[r²SCAN ΔSCF on r²SCAN+rVV10 geometries] aminated monoclinic HfO2(001), with 3.8 bridging NH2 and 3.8 bridging OH per nm², O atom (bonded to Ru; one of 3 alike) of intact adsorbed RuO4, coverage 0.95 per nm² (remark: not checked against measurements; the surface is metastable, as it has a lower form): initial-state part of the O 1s shift (relative to O bonded to Ru in gaseous RuO4) = -0.31 eV
[r²SCAN+rVV10//rev-vdW-DF2] Al(CH3)3/RhAl(110) adsorption system (Al/Rh-terminated, 15.8 Al/nm² preadsorbed), 1.01 nm² cell (remark: the same calculation in rev-vdW-DF2 missed its lab check on clean surfaces): adsorption energy (negative if bound) = -1.16 eV, change in adsorption energy from the clean surface (positive if weaker) = 0.51 eV
[G0W0@ωB97X-D3(BJ)//ωB97X-D3(BJ)] gaseous HfCl3Br, name: bromotrichlorohafnium (remark: not checked against measurements): binding energy of occupied level 7 (counted from the highest, with levels of like energy grouped) = 14.2 eV, binding energy of occupied level 8 (counted from the highest, with levels of like energy grouped) = 24.0 eV, binding energy of occupied level 9 (counted from the highest, with levels of like energy grouped) = 25.0 eV
[r²SCAN] a Si vacancy near the interface of pseudomorphic Si0.5Ge0.5 on Si(001), 2.0 Å into the Si from interface 1, at a site bonded to 4 Si, Fermi level at the VBM of Si0.5Ge0.5, against Si (remark: one site in one model; not checked against measurements): formation energy (charge -2) = 4.05 eV
[rev-vdW-DF2] reaction Rh(C2H4)2(acac)* → Rh(C2H4)(acac)* + C2H4* on Rh(111) precovered with 1.3 acac per nm², 1.57 nm² cell, acac: acetylacetonate (remark: DFT didn't follow the whole path): Rh-C distance in the transition state (breaking bond) = 2.96 Å, magnitude of the transition state's imaginary frequency (rigid slab) = 104 cm-1, net Bader charge on the adsorbate in the transition state = -0.33 e, zero-point correction to the forward barrier = -0.10 eV
[r²SCAN] Cu (Fm-3m), (100) cleavage through a layer of substitutional Zn on Cu sites, 3.92 Zn per nm² or 1 per 4 primitive cells of the plane, neutral cell, cut between atomic planes 1.79 Å apart, with Zn on the relaxed surface after cleaving: work function (of the face with Zn) = 4.50 eV
[PBEsol ΔSCF on r²SCAN+rVV10 geometries] NH-terminated TiN(111) (1 ML of NH on the sites of the next N layer), C atom (in C7H13N2Ti; bonded to H, 2 C and Ti; one of 5 alike) of the adsorbed product of the step N-Ti(C5H5)(NMe2)2* + NH3 → N-Ti(C5H5)(NH2)(NMe2)* + HNMe2 (earlier: TiCp(NMe2)3 binds at N-H and loses NMe2 as HNMe2), coverage 1.08 per nm² (remark: not checked against measurements; an idealized termination; the product may have lower forms; the hole is probably overscreened in this small cell; a charge-transfer final state, so the main line may lie higher): core-level C 1s binding-energy shift (relative to C bonded to H, 2 C and Ti in gaseous TiCp(NMe2)3, after adding the adsorbate-free surface's work function) = -1.76 eV
[HSE] V_O near an interface of ZrO2/SiO2/Si(001), 3.7 Å into the amorphous ZrO2 from interface 3, the second interface of SiO2 with ZrO2, at a site bonded to 3 Zr (remark: one site in one model): net spin moment (charge state 0) = 0.00 μB, shortest distance across the vacancy, Zr-Zr (charge state 0) = 3.14 Å
[RPBE//rev-vdW-DF2] reaction Ru(EtCp)2* + H* → Ru(EtCp)* + EtCpH* on Al-terminated RuAl(100) precovered with 13.6 H per nm², 1.61 nm² cell, EtCpH: 1-ethylcyclopentadiene (remark: only an estimate, as no saddle converged): activation barrier from the separately adsorbed reactants = 1.87 eV
[HSE] monoclinic ZrO2 (P2_1/c), Nb dopant on a Zr site paired with a N dopant on an O site (NbZr–NO), charge -1, spin 1/2, on the O site with 4 Zr at a mean 2.21 Å, about C1 symmetry, nucleus: Zr with 7 O at 2.05 to 2.28 Å, 3.43 Å from the atom with the most spin (remark: hardly checked against measurements for such a metal; the isotropic part lacks core polarization): axial ⁹¹Zr hyperfine coupling b (A∥ = a + 2b) = 0.52 MHz
[DD-r²SCAN] alpha-Al2O3, Cl dopant on an O site paired with a Ca dopant on an Al site (ClO–CaAl), in its lowest form at each charge (remark: the supercell may bias an open shell's anisotropy; not checked against measurements): slope of the formation energy with tensile biaxial strain in the (001) plane (charge +2, Fermi level at the valence band top) = -501 meV/%, slope of the formation energy with tensile strain under uniaxial stress along [100] (charge +2, Fermi level at the valence band top, minimum over orientations) = -229 meV/%, slope of the formation energy with tensile strain under uniaxial stress along [100] (charge +2, Fermi level at the valence band top, maximum over orientations) = -103 meV/%
[HSE] 4H-SiC, Y dopant on a Si site (YSi), 4H polytype, quasi-cubic (k) Si site, neutral, 1 unpaired electron (remark: rough, as its electronic state depends on the k-points): on-site force constant of Y (softest direction) = 16.4 eV/Å², on-site force constant of Y (intermediate direction) = 19.1 eV/Å², on-site force constant of Y (stiffest direction) = 23.1 eV/Å²
[RPBE on r²SCAN geometries] ScAl (Pm-3m), Fe diffusing by the vacancy mechanism, on Al's site, paired with a vacancy of Al (remark: the same calculation in r2SCAN missed its lab check; the whole cell distorts, so it may depend on the cell's size; an upper bound): activation energy of diffusion at a fixed vacancy concentration = 2.45 eV
[ωB97M-V//ωB97X-D3(BJ)] the gas-phase dissociation GaCl2(iPr-amd) → GaCl2 + iPr-amd, iPr-amd: N,N'-diisopropylacetamidinato (remark: not checked against measurements): bond dissociation energy at 0 K = 4.27 eV
[PBEsol + non-self-consistent spin-orbit coupling on rescaled r²SCAN geometries] NbSi2 (P6_222), freestanding (0001) thin film (t = 1.76 nm), 8 atomic layers, 300 K, current along [10-10] (remark: not checked against measurements): ballistic conductance per width = 9.07 G₀/nm, ballistic conductance per cross-sectional area = 0.402 ×10¹⁵ S/m², ratio to the bulk's ballistic conductance per area = 1.15, ratio to the bulk's conductivity (at the same constant relaxation time) = 0.809
[G0W0@ωB97X-D3(BJ)//ωB97X-D3(BJ)] gaseous SbI3, name: antimony triiodide (remark: not checked against measurements): binding energy of occupied level 8 (counted from the highest, with levels of like energy grouped) = 22.4 eV
[PBEsol on rescaled r²SCAN geometries] AuAl2 (Fm-3m), one P atom captured by the Au monovacancy, P next to 8 Al, including the vacancy's formation, P taken from PH3 with release of H2, removed Au referred to the pure element (remark: not checked against measurements): solution energy (without zero-point energy) = 1.00 eV, solution energy (with zero-point energy from r2SCAN) = 0.81 eV
[LAK on r²SCAN geometries] amorphous Ga2O3, O atom (bonded to 3 Ga; 2.73 Å from the defect) at interstitial H (charge -1; as a hydroxyl; nearest metals Ga at 2.4 Å, Ga at 2.4 Å, Ga at 2.6 Å, Ga at 2.6 Å and Ga at 2.6 Å) (remark: such values missed their lab check; a learned potential made the glass; metals trap two of the electrons; includes a lasting rearrangement of the glass): quadrupole coupling C_Q of ¹⁷O = 5.22 MHz
[CCSD(T)//ωB97X-D3(BJ)] dissociative electron attachment to gas-phase SnF4(NH3) giving SnF3(NH3)⁻ (a weakly bound complex of fragments) + F (remark: not checked against measurements): thermochemical threshold energy at 0 K = 1.32 eV
[r²SCAN+rVV10] polar orthorhombic (Pca21) ZrO2 with Sr on 3.12% of the cation sites, compensating vacancies on 1.56% of the O sites and uncompensated vacancies on 1.56% of the O sites, stress-free, one quasi-random Zr31SrO62 cell, single domain, axis 1 the long one and 3 along the polarization as counted from fluorite (remark: not checked against measurements): elastic constant C11 = 354 GPa, elastic constant C22 = 355 GPa, elastic constant C33 = 349 GPa, elastic constant C23 = 117 GPa, elastic constant C13 = 110 GPa, elastic constant C12 = 140 GPa
[GGA-PBEsol] amorphous SiO2 with 4.1 OH/nm², band of the antisymmetric Si-O stretch of O bonded to two Si (one mode per cell) at the reacting site before the step O-H* + O-SiMe2(NMe2)* → (O)2SiMe2* + HNMe2 (earlier: SiMe2(NMe2)2 binds at O-H and loses NMe2 as HNMe2), 1.5 nm² cell (remark: one small patch, and a learned potential made the glass): mean length of the stretching bonds = 1.649 Å
[RPBE//r²SCAN+rVV10] amorphous Si3N4 surface terminated with 4.3 NH2 and 4.3 NH per nm², etch step (*N)2SiF2 + HCl(g) → (*N)SiClF2 + *NH (HCl breaking the Si-N back bond; once the site has reacted with 1 HF), at the Si that starts bonded to F at 1.59, F at 1.60, N at 1.71 and N at 1.73 Å, whose 1.71 Å bond breaks, 1.16 nm² cell (remark: not checked against measurements; its edge-sharing tetrahedra may be unusually reactive; one patch of a glass that a learned potential made; one site of one small amorphous model; the surface is metastable, as it has a lower form): reaction energy (from the separated reactants to the product) = 0.18 eV
[rev-vdW-DF2] interstitial phosphorus just below the ruthenium (10-11) surface, 1.5 P atoms/nm², most stable site 2.15 to 4.3 Å deep (remark: metastable, as a structure with a displaced host atom lies over 1 eV lower): largest displacement of a host atom = 0.37 Å, strain energy of the host lattice = 3.01 eV
[r²SCAN on r²SCAN+rVV10 geometries] clean GaAs(110), N atom (bonded to 2 C and Si, and to Ga of the surface) of intact adsorbed SiH(NMe2)3, coverage 0.74 per nm²: Bader charge of N (ground state) = -1.47 e, Bader charge of N (with the core hole, counting its charge) = -1.31 e, adsorbate's gain of Bader electrons with the core hole (which overstates the charge transfer) = 0.24